First-principles data

When the silver arsenide AgAs2 [#14] is calculated with r2SCAN with spin–orbit coupling (remark: The undoped crystal's own electrons and holes change the coefficient by 10 μV/K or more up to 10¹⁸ per cm³ at 600 K and up to 10¹⁹ at 900 K, and the second set's often at heavier doping and lower temperature too. Those values, of which some even have their sign reversed, hang on the gap, and on giving electrons and holes the same relaxation time. r2SCAN usually makes a gap too narrow. HSE06 gives these bands a gap of 0.95 eV), the undoped Seebeck coefficient (third, 300 K) is -811 μV/K, the undoped Seebeck coefficient (third, 600 K) is -317 μV/K and the undoped Seebeck coefficient (third, 900 K) is -170 μV/K.
We ran r2SCAN+rVV10 on Ba4GeI4 [C2/m] (at 300 K) and found that its frequency below which heat is carried (50%) is 21 cm-1 and its frequency below which heat is carried (90%) is 76 cm-1.
We ran r2SCAN meta-GGA on Be2O7Rb2Si2 [#34] and found that its electron Frohlich coupling is 3.35, its electron polaron binding is 165 meV, its electron polaron mass is 1.0 m_e, its hole Frohlich coupling is 9.02 and its mean longitudinal polar phonon is 47 meV.
When the gold gallium sulfide AuGaS2 [#166] (at T = 300 K) is calculated with r2SCAN meta-GGA, the frequency below which heat is carried in 100 nm grains (50%) is 70 cm-1 and the frequency below which heat is carried in 100 nm grains (90%) is 200 cm-1.